tetragonal C₄MnN₆ (space group P4₂/mnm), substitutional phosphorus on the nitrogen site (next to 1 C), 1 in 24; r2SCAN+rVV10 (remark: not the ground state); net spin moment of the cell: 20 μB; largest spin moment on one atom: 4.333 μB
tetragonal AlPt₂Ti (space group P4/mmm); optB88-vdW; density of states within about 0.4 eV of the Fermi level: 0.711 states/eV per atom